When the point defect N_S (site 3 of 5) in In₂Rb₄S₅ (space group P1̄) (5% N-doped) is calculated with PBEsol+D3(BJ), the net spin magnetic moment per cell is 1 μ_B and the largest on-site spin moment is 0.911 μ_B.
We ran PBEsol on the point defect Cr_Si in β-Si₃N₄ (1 of 12 replaced) and found that its net spin magnetic moment per cell is 2 μ_B and its largest on-site spin moment is 1.785 μ_B.
When the point defect Ag_Ir in Al₃IrTi₂ (space group P6₃/mmc) (1 of 6 replaced) is calculated with AM05 (remark: doubtful), the net spin magnetic moment per cell is 3.447 μ_B.
We ran MS0 on the point defect Te_I in CsH₂SI (space group P2₁/m) (1 of 6 replaced) and found that its net spin magnetic moment per cell is 1.002 μ_B and its largest on-site spin moment is 0.446 μ_B.
When the point defect Ga_Pb in Pb₂RuMgO₆ (space group C2/m) (1 of 6 replaced) is calculated with HSE06, the net spin magnetic moment per cell is 7 μ_B and the largest on-site spin moment is 1.666 μ_B.
When the point defect Zn_Ti in cubic TiSrO₃ (1 of 8 replaced) is calculated with r2SCAN (remark: doubtful: the moment doesn't fit the electron count, so bands are partly filled on this k-mesh), the net spin magnetic moment per cell is 1.404 μ_B and the largest on-site spin moment is 0.158 μ_B.
We ran r2SCAN+rVV10 on a neutral O vacancy (site 3 of 4) in BaLaNiBiO6 (space group Cm) (30-atom cell) (remark: doubtful: the cells may be in different spin or electronic states, so their differences needn't come from the stated change) and found that its net spin magnetic moment per cell is 6 μ_B.
When the point defect Pb_Ga in ordered In₀.₅Ga₀.₂₅Al₀.₂₅As (space group I4̄2m) (1 of 5 replaced) is calculated with r2SCAN (remark: doubtful), the net spin magnetic moment per cell is 0.250 μ_B and the largest on-site spin moment is 0.027 μ_B.
When the point defect Sr_K (6-fold site) in K₃NO₃ (space group I4cm) (16.7% Sr-doped) is calculated with r2SCAN, the net spin magnetic moment per cell is 1 μ_B and the largest on-site spin moment is 0.199 μ_B.
We ran HISS on the point defect Fe_Cr in Cu₃CrSe₄ (space group P4̄3m) (1 of 4 replaced) and found that its net spin magnetic moment per cell is 6 μ_B and its largest on-site spin moment is 3.620 μ_B.
We ran LDA on the point defect Va_Al⁰ in AlGaS₃ (space group R32) (70-atom simulation cell) (remark: doubtful: the moment doesn't fit the electron count, so bands are partly filled on this k-mesh) and found that its net spin magnetic moment per cell is 1.595 μ_B and its largest on-site spin moment is 0.244 μ_B.
We ran PBEsol on the point defect S_Br in ZrTl₂Cl₄Br₂ (space group C2/m) (1 of 8 replaced) and found that its net spin magnetic moment per cell is 1 μ_B and its largest on-site spin moment is 0.405 μ_B.
We ran DSH on the point defect Mnᵢ⁰ in MnCs₂Cl₆ (space group Fm3̄m) (36-atom simulation cell) and found that its net spin magnetic moment per cell is 19 μ_B and its largest on-site spin moment is 4.427 μ_B.
When the point defect Na_Sr in SnSr₂O₄ (space group Cmce) (1 of 8 replaced) is calculated with PBEsol, the net spin magnetic moment per cell is 1 μ_B and the largest on-site spin moment is 0.172 μ_B.
We ran PBEsol on the point defect Cl_O in SrHOBr (space group P6₃mc) (1 of 8 replaced) and found that its net spin magnetic moment per cell is 1 μ_B.
We ran r2SCAN on a neutral Ag-on-S antisite in NaAg3HfS4 (space group P-43m) (36-atom cell) and found that its net spin magnetic moment per cell is 1 μ_B and its largest on-site spin moment is 0.152 μ_B.
When the point defect Cl_O in H₂Cu₃O₂F₄ (space group P2₁/c) (1 of 8 replaced) is calculated with BEEF-vdW (remark: not the ground state; doubtful: the moment doesn't fit the electron count, so bands are partly filled on this k-mesh), the net spin magnetic moment per cell is 10.23 μ_B and the largest on-site spin moment is 0.671 μ_B.
When the point defect Mn_Fe in FeLiO₃ (space group R3̄) (1 of 8 replaced) is calculated with PBEsol, the net spin magnetic moment per cell is 1.003 μ_B and the largest on-site spin moment is 2.097 μ_B.
We ran r2SCAN on Sn substituting for Al (6-fold site) in CaAl2SiO6 (space group Cc) (1 in 8) and found that its net spin magnetic moment per cell is 1 μ_B and its largest on-site spin moment is 0.222 μ_B.
We ran PBEsol on Bi substituting for Hf in HfO2 (space group P42/nmc) (1 in 16) and found that its net spin magnetic moment per cell is 1 μ_B and its largest on-site spin moment is 0.144 μ_B.
When the point defect Va_S⁰ (next to 3 Hf) in PtHfS₄ (space group P3̄m1) (24-atom simulation cell) is calculated with rev-vdW-DF2 (remark: doubtful: the moment doesn't fit the electron count, so bands are partly filled on this k-mesh), the net spin magnetic moment per cell is 1.778 μ_B and the largest on-site spin moment is 0.247 μ_B.
When the point defect Cl_O (site 2 of 4) in V₂Cu₃O₈ (space group P2₁/c) (1 of 16 replaced) is calculated with r2SCAN (remark: not the ground state), the net spin magnetic moment per cell is 5 μ_B and the largest on-site spin moment is 0.647 μ_B.
We ran PBEsol on the point defect Rb_Cs (5-fold site) in MnCs₃O₃ (space group P1) (1 of 12 replaced) and found that its net spin magnetic moment per cell is 0.000 μ_B and its largest on-site spin moment is 2.908 μ_B.
We ran r2SCAN+D3(BJ) on the point defect Hf_Bi in RhBiF₆ (space group R3̄) (1 of 4 replaced) and found that its net spin magnetic moment per cell is 1 μ_B and its largest on-site spin moment is 0.262 μ_B.